## Ti2BN in Cmcm, No. 63, +0.75% shear strain between [100] and [010]
r2SCAN results
lowest optical phonon at the zone centre (negative if imaginary): 181.2 cm⁻¹

## ordered Sr0.25Ca0.75S in P4/mmm, No. 123, -1.5% uniaxial strain along [110]
PBEsol results
lowest optical phonon at the zone centre (negative if imaginary): 71.92 cm⁻¹
mean electronic relative permittivity: 5.142
long-wavelength refractive index (mean over directions): 2.268

## Y2Co2RhGe in C2/m, No. 12
PET-OMat-S (machine-learned potential) results
lowest optical phonon at the zone centre (negative if imaginary): 64.59 cm⁻¹

## Ag2HgSnSTe3 in Cm, No. 8, at 2 GPa
PET-OMat-S (machine-learned potential) results
lowest optical phonon at the zone centre (negative if imaginary): 30.50 cm⁻¹

## Fe3PtPd2 in Cmmm, No. 65
MACE-MPA-0 (machine-learned potential) results
lowest optical phonon at the zone centre (negative if imaginary): 96.50 cm⁻¹

## γ-MoC, +2% biaxial strain in the (0001) plane, other dimensions held
HSE03 results
lowest optical phonon at the zone centre (negative if imaginary): 502.0 cm⁻¹

## Zr2V2CN in P2/m, No. 10
SevenNet-0 (machine-learned potential) results
lowest optical phonon at the zone centre (negative if imaginary): 118.3 cm⁻¹

## Cr3Ge in Pm-3n, No. 223, -3% biaxial strain in the (001) plane
PBEsol results
lowest optical phonon at the zone centre (negative if imaginary): 157.1 cm⁻¹

## ZrSe5 in Cmcm, No. 63
r2SCAN+D3(BJ) results
remark: doubtful
lowest optical phonon at the zone centre (negative if imaginary): -49.01 cm⁻¹

## TaMo8 in I4/mmm, No. 139, at 4.5 GPa
MACE-MPA-0 (machine-learned potential) results
lowest optical phonon at the zone centre (negative if imaginary): 131.3 cm⁻¹

## NbRu2Pt in P4/mmm, No. 123, +2.25% shear strain between [100] and [001]
r2SCAN results
lowest optical phonon at the zone centre (negative if imaginary): 119.6 cm⁻¹

## ordered Cd0.5Hg0.5S0.5Te0.5 in Pmm2, No. 25, -0.8% biaxial strain in the (001) plane
Stillinger-Weber (force field) results
lowest optical phonon at the zone centre (negative if imaginary): 42.94 cm⁻¹